Au5Zn2Ga2 in C2/m by PBEsol → lattice constant a 14.38 Å, unit-cell edge length b 4.050 Å, unit-cell parameter c 5.499 Å, calculated density 13.61 g/cm3, nearest-neighbor distance averaged over all atoms 2.601 Å, conventional-cell β 107.1 deg
Cs2As3 in Fmmm by r2SCAN → lattice constant a 9.751 Å, unit-cell edge length b 10.53 Å, unit-cell parameter c 15.80 Å
AgPS in Pnma, Te_S defect, 1 in 8 by r2SCAN → lattice constant a 12.13 Å, unit-cell edge length b 3.583 Å, unit-cell parameter c 5.924 Å, average distance from the impurity site to its closest neighbour 2.462 Å, change in average atomic volume 3.106 %
ordered Sr0.5Ca0.5S0.5Se0.5 in R3m by HSE06 → lattice constant a 4.231 Å, unit-cell parameter c 20.77 Å
Ba2SrInO in P4/mmm, Y_Ba defect, 1 in 12 by r2SCAN → lattice constant a 5.504 Å, unit-cell parameter c 5.129 Å, average distance from the dopant site to its 2 nearest neighbors 2.282 Å, change in average atomic volume -1.965 %
LaCo3CuC in P6/mmm by r2SCAN → lattice constant a 5.099 Å, unit-cell parameter c 6.677 Å
Ni3Fe in P4/nmm, Pd_Ni defect (site 1 of 3), 8.33% Pd by r2SCAN → lattice constant a 2.490 Å, unit-cell parameter c 14.41 Å, average distance from the dopant site to its 12 nearest neighbors 2.536 Å, change in average atomic volume 3.017 %
Ti5Pd in Cmmm, V substituting for Ti (site 2 of 3), 1 in 20 by r2SCAN → lattice constant a 4.416 Å, unit-cell edge length b 13.76 Å, unit-cell parameter c 3.220 Å, average distance from the dopant site to its 14 nearest neighbors 2.915 Å, change in average atomic volume -0.986 %